First-principles data

TaMgGe(100) surface (P4/nmm, No. 129), 11.9-Å-thick slab / PBEsol / E<sub>vac</sub> − E<sub>F</sub>: 4.25 eV